We ran ωB97X-D3(BJ) on the NbBr5 + N2H4 → Nb(NH2NH)Br4 + HBr protolysis transition state in the gas phase (step 2 of 2 on the singlet surface) and found that its Nb–Br separation for the bond that undergoes scission in the reaction is 4.36 Å, its Mayer bond order (MBO) of the Nb–Br bond cleaved during the reaction is 0.04, its H–N separation for the bond that undergoes scission in the reaction is 1.32 Å, its Mayer bond order (MBO) of the H–N bond cleaved during the reaction is 0.35, its Nb–N distance (bond formed in the reaction) is 2.09 Å and its Mayer bond order of the new Nb–N bond made by the reaction is 1.34.